Simulation summary

Sc₆As₂S (space group C2/m, monoclinic) was studied in AM05 (remark: doubtful: it includes the strain energy of another functional's geometry), where its formation energy equals -1.10 eV per atom. Within r2SCAN, Na₂GeSe₃ (space group P2₁/c, monoclinic) is found to have a formation energy of -0.90 eV per atom. Within PBEsol, ordered ZrPtSn₀.₂₅Ge₀.₂₅Si₀.₅ (space group Pm, monoclinic) is found to have a formation energy of -1.04 eV per atom. Ru2ZnAl3 (space group P4/mmm) was studied in PET-MAD-S 1.6 (machine-learned potential), where its formation energy equals -0.59 eV per atom. Within HSE06, SnLa₂BaO₆ (space group P2₁/c, monoclinic) is found to have a formation energy of -2.79 eV per atom. Within optB86b-vdW, Y3Ru2In (space group P4/mmm) (remark: doubtful: it includes the strain energy of another functional's geometry) is found to have a formation energy of -0.42 eV per atom. In₂Ag₂Au₇ (space group C2/m, monoclinic) was studied in HSE06 (remark: doubtful: it includes the strain energy of another functional's geometry), where its formation energy equals -0.08 eV per atom. Mg₂BaP₂O₈ (space group P-3, trigonal) was studied in PBEsol, where its formation energy equals -2.77 eV per atom. Within rev-vdW-DF2, TiSiNbGe₃ (space group C2, monoclinic) (remark: doubtful: it includes the strain energy of another functional's geometry) is found to have a formation energy of -0.34 eV per atom. Within MACE-MPA-0 (machine-learned potential), ordered InAs₀.₈Sb₀.₂ (space group I-4, tetragonal) is found to have a formation energy of -0.21 eV per atom. SnHfSr₂Ba₂S₈ (space group Pm, monoclinic) was studied in WC (remark: doubtful: it includes the strain energy of another functional's geometry), where its formation energy equals -1.82 eV per atom. Within LAK, Ru₃Ge (space group P6₃/mmc, hexagonal) is found to have a formation energy of 0.11 eV per atom. A 2D form of HRhS₂ (space group Pmn2₁, orthorhombic) (1-layer-thick film) was studied in LDA, where its formation energy equals -0.53 eV per atom. Within HSE06, Bi₂In₂Ca (space group P6₃/mmc, hexagonal) (remark: doubtful: it includes the strain energy of another functional's geometry) is found to have a formation energy of -0.39 eV per atom. Pd₃CoLa₈ (space group R-3m, rhombohedral) was studied in WC (remark: doubtful: it includes the strain energy of another functional's geometry), where its formation energy equals -0.29 eV per atom. Zn₃NiY (space group P2₁/m, monoclinic) was studied in PET-OMat-S (machine-learned potential), where its formation energy equals -0.33 eV per atom. NiCaO₃ (space group R-3c, rhombohedral) was studied in r2SCAN, where its formation energy equals -1.81 eV per atom. Within PET-MAD-S 1.6+D3(BJ) (machine-learned potential), InAgTeSe (space group I2₁2₁2₁, orthorhombic) is found to have a formation energy of -0.41 eV per atom. Li₂KAsBr₆ (space group R-3, rhombohedral) was studied in LDA (remark: doubtful: it includes the strain energy of another functional's geometry), where its formation energy equals -1.41 eV per atom. Within PET-OMAD-S (machine-learned potential), ordered InTe₀.₄Se₀.₂S₀.₄ (space group R-3m, rhombohedral) is found to have a formation energy of -0.37 eV per atom. K₂CsAsO₄ (space group I-42m, tetragonal) was studied in r2SCAN, where its formation energy equals -1.85 eV per atom. CaSb (space group P6₃/mmc, hexagonal) was studied in r2SCAN, where its formation energy equals -1.06 eV per atom. Within PBEsol, SrCaMg4As2P2 (space group Cmmm) is found to have a formation energy of -0.79 eV per atom. Within MACE-MPA-0 (machine-learned potential), Ga3AlB4N8 (space group P3m1) is found to have a formation energy of -0.61 eV per atom.